## MgTm8Pb15Sb8O48 (P1)
r2SCANh results
volumetric mass density: 9.29 g/cc

## VZrGe (I4/mmm)
r2SCAN results
volumetric mass density: 6.93 g/cc
energy relative to competing phases: -88 meV atom⁻¹
D(EF): 0.39 per eV per atom

## TlHgSe (P21/c)
r2SCAN results
volumetric mass density: 8.50 g/cc
energy relative to competing phases: 61 meV atom⁻¹
cohesive energy (E_coh): 1.95 eV/atom

## TiAl3N4 (Pm-3m)
PBEsol results
volumetric mass density: 4.44 g/cc
energy relative to competing phases: 228 meV atom⁻¹
D(EF): 0.16 per eV per atom

## La2SbCl2 (P-3m1)
r2SCAN+rVV10 results
volumetric mass density: 5.18 g/cc
energy relative to competing phases: 38 meV atom⁻¹
cohesive energy (E_coh): 4.90 eV/atom
D(EF): 0.53 per eV per atom

## calcite-type InBO3 (R-3c)
r2SCAN results
volumetric mass density: 5.50 g/cc
energy relative to competing phases: -90 meV atom⁻¹
cohesive energy (E_coh): 5.71 eV/atom

## ZnCd2S3 (Imm2)
r2SCAN results
volumetric mass density: 4.60 g/cc
energy relative to competing phases: 12 meV atom⁻¹
cohesive energy (E_coh): 2.92 eV/atom

## Sn2Sr (P-3m1)
r2SCAN+rVV10 results
volumetric mass density: 5.53 g/cc
energy relative to competing phases: 8 meV atom⁻¹
cohesive energy (E_coh): 3.58 eV/atom
D(EF): 0.09 per eV per atom

## SnHg3Li3 (R3m)
r2SCAN+rVV10 results
volumetric mass density: 9.19 g/cc
energy relative to competing phases: 28 meV atom⁻¹
cohesive energy (E_coh): 1.81 eV/atom
D(EF): 0.31 per eV per atom

## Pd8Er3Sb4 (Fm-3m)
r2SCAN results
volumetric mass density: 10.81 g/cc
energy relative to competing phases: 35 meV atom⁻¹
D(EF): 0.56 per eV per atom

## alpha-Y2Si2O7 (P-1)
r2SCAN results
volumetric mass density: 4.37 g/cc
energy relative to competing phases: 7 meV atom⁻¹
cohesive energy (E_coh): 6.90 eV/atom
measured: density 4.18 g/cm³ (α, theoretical (X-ray) density)

## Ba3P2O6 (R-3m)
r2SCAN results
volumetric mass density: 5.01 g/cc
cohesive energy (E_coh): 5.52 eV/atom

## LiAsO3 (C2/c)
r2SCAN+rVV10 results
volumetric mass density: 3.81 g/cc
energy relative to competing phases: 54 meV atom⁻¹
cohesive energy (E_coh): 4.34 eV/atom
measured: density 3.66 g/cm³ (single crystal, pycnometry)

## Al4Sc8C3N (R-3m), no spin
r2SCAN results
volumetric mass density: 3.14 g/cc
cohesive energy (E_coh): 5.35 eV/atom
D(EF): 0.32 per eV per atom

## PbZr3 (I-4)
r2SCAN results
volumetric mass density: 8.27 g/cc
energy relative to competing phases: 38 meV atom⁻¹
cohesive energy (E_coh): 5.19 eV/atom
D(EF): 1.11 per eV per atom

## Zr3Mn4Si4 (Immm), no spin
r2SCAN results
volumetric mass density: 6.31 g/cc
cohesive energy (E_coh): 4.90 eV/atom
D(EF): 0.711 per eV per atom

## G-phase Al16Co7Ti6
r2SCAN results
volumetric mass density: 4.71 g/cc
energy relative to competing phases: 23 meV atom⁻¹
cohesive energy (E_coh): 4.58 eV/atom
D(EF): 0.62 per eV per atom

## 6R-CaSi2 (R-3m)
r2SCAN+rVV10 results
volumetric mass density: 2.46 g/cc
energy relative to competing phases: -16 meV atom⁻¹
cohesive energy (E_coh): 4.39 eV/atom
D(EF): 0.15 per eV per atom
measured: density 2.5 g/cm³ (C12)

## BiLaOS2 (P4/nmm)
optB86b-vdW results
volumetric mass density: 6.25 g/cc
energy relative to competing phases: 1 meV atom⁻¹

## Ir3Rh7 (C2/m)
r2SCAN results
volumetric mass density: 15.55 g/cc
energy relative to competing phases: 9 meV atom⁻¹
cohesive energy (E_coh): 5.96 eV/atom
D(EF): 1.13 per eV per atom

## CrGe15Te8Se8 (P1)
r2SCANh results
volumetric mass density: 5.64 g/cc
energy relative to competing phases: 108 meV atom⁻¹

## Ti2HfN2 (R-3m)
r2SCAN results
volumetric mass density: 8.28 g/cc
energy relative to competing phases: 63 meV atom⁻¹
cohesive energy (E_coh): 6.67 eV/atom
D(EF): 0.32 per eV per atom

## MgZn7Sn8As16 (I-4)
HSEsol results
volumetric mass density: 5.46 g/cc
energy relative to competing phases: 3 meV atom⁻¹

## WNbSe4 (Pm)
r2SCAN+rVV10 results
volumetric mass density: 7.69 g/cc
energy relative to competing phases: 15 meV atom⁻¹
cohesive energy (E_coh): 5.13 eV/atom
D(EF): 0.19 per eV per atom

## AlTa3 (Cmcm)
r2SCAN results
volumetric mass density: 13.67 g/cc
energy relative to competing phases: 37 meV atom⁻¹
cohesive energy (E_coh): 7.01 eV/atom
D(EF): 0.40 per eV per atom

## FeSbTe (P2_1/c), no spin
r2SCAN results
volumetric mass density: 8.24 g/cc
cohesive energy (E_coh): 3.14 eV/atom
measured: FeSbTe (arsenopyrite type, P21/c): density 7.97 g/cm³ (298 K, X-ray density)

## Ni2CaGe3 (I4/mmm)
r2SCAN results
volumetric mass density: 6.22 g/cc
energy relative to competing phases: 31 meV atom⁻¹
cohesive energy (E_coh): 4.27 eV/atom
D(EF): 0.42 per eV per atom

## Pt5Cu (Cmmm)
r2SCAN results
volumetric mass density: 19.55 g/cc
energy relative to competing phases: 6 meV atom⁻¹
cohesive energy (E_coh): 5.48 eV/atom
D(EF): 0.89 per eV per atom

## Au13Pt2 (P-1)
r2SCAN results
volumetric mass density: 18.99 g/cc
energy relative to competing phases: 11 meV atom⁻¹
cohesive energy (E_coh): 3.68 eV/atom
D(EF): 0.27 per eV per atom

## Ti8GaC4 (I4/m)
PBEsol results
volumetric mass density: 4.91 g/cc
energy relative to competing phases: 43 meV atom⁻¹
D(EF): 0.64 per eV per atom

## GeAsTe3 (P2_1/m)
HSE06+D3 results
volumetric mass density: 6.65 g/cc
energy relative to competing phases: 53 meV atom⁻¹

## Ca16AlV15O48 (P-1)
r2SCAN+U results
volumetric mass density: 4.27 g/cc
energy relative to competing phases: 6 meV atom⁻¹